Crystal	Space group	Theory	Electronic DOS in a window of about ±0.2 eV centered on the Fermi energy [states/eV per atom]
V3W5	Im-3m, no. 229	r2SCAN	0.559